| Compound | Symmetry | Case | Theory | Remark | Result |
|---|---|---|---|---|---|
| LiTaRuSi | F$\bar{4}$3m | - | DFT-r2SCAN | - | lattice constant a 6.014 Å; density 9.680 g/cm³; mean distance to the nearest neighbour 2.604 Å |
| HP1-SiS$_2$ | P2$_1$/c | uniaxially strained by +2.4% along [010], zero transverse strain | HSE06+D3 | - | mean distance to the nearest neighbour 2.124 Å; shortest distance from Si to its first shell of neighbours 2.122 Å; longest distance from Si to its first shell of neighbours 2.134 Å |
| ZrAgGa | Amm2 | - | MS-B86bl | - | energy of formation -0.4 eV per atom |
| CdY$_2$Ag | P4/mmm | ε$_{biax}$ = +2.4% in the (001) plane, all other strains zero | DFT-HSE06 | - | lowest optical phonon at the zone centre (negative if imaginary) 66.01 cm⁻¹ |
| MoV$_2$C$_2$ | R$\bar{3}$m | - | DFT-PBEsol | - | elastic constant C33 433.6 GPa; elastic constant C44 110.1 GPa; Poisson's ratio (Hill average) 0.272; longitudinal speed of sound in a polycrystal 7.940 km/s; transverse speed of sound in a polycrystal 4.445 km/s; elastic Debye temperature 672.6 K |
| ordered NaBr$_{0.75}$I$_{0.25}$ | I$\bar{4}$2m | - | DFT-PBEsol | - | static permittivity 4 |
| Ca$_2$BiSb$_2$ | Immm | - | AM05+U | - | density of states within about 0.2 eV of the Fermi level 0.409 states/eV per atom |
| Rh$_2$PdSn | I4/mmm | - | DFT-r2SCAN | - | volume 15 Å³ per atom |
| Al$_3$NP$_2$ | P6$_3$mc | - | DFT-PBEsol | without LO-TO splitting | top optical phonon 709 cm⁻¹ |
| Sr$_4$CoAu | P4/mmm | - | HSEsol | - | density of states within about 0.4 eV of the Fermi level 0.800 states/eV per atom; largest spin moment on one atom 2.060 μB |
| Ag$_2$GeTe$_2$Se | Cmc2$_1$ | - | MACE-MPA-0 (machine-learned potential) | - | bulk modulus 35 GPa |
| Cd$_2$Si$_2$P$_3$Bi | C2 | - | DFT-PBEsol | - | volume 23 Å³ per atom |